DFT results

According to PET-OMat-S (machine-learned potential), HfNiSi$_2$ [P4/nmm] has a lowest optical phonon at the zone centre (negative if imaginary) of 104.4 cm⁻¹.